Calculated properties

r2SCAN+rVV10 gives a 3-atom Mg cluster on monolayer MoSe2 (lowest heaped or upright form) a shortest Mg-Mg distance within the cluster of 3.00 Å, a shortest distance to a surface Se atom of 2.74 Å, a net Bader charge on the cluster of 1.68 e, a net Hirshfeld spin moment on the cluster of 0.3 μB and an adhesion energy against the free cluster frozen in this shape (positive if bound) of 1.34 eV.

r2SCAN+rVV10 gives a cluster of 6 Mg atoms on the 2×1-reconstructed Si(100) surface with one H adsorbed on each dimer atom (most stable 3D or vertical isomer) a shortest Mg-Mg distance within the cluster of 3.00 Å, a shortest distance to a surface H atom of 2.79 Å, a net Bader charge on the cluster of 1.47 e, a net Hirshfeld spin moment on the cluster of 0.0 μB and an adhesion energy against the free cluster frozen in this shape (positive if bound) of 1.35 eV.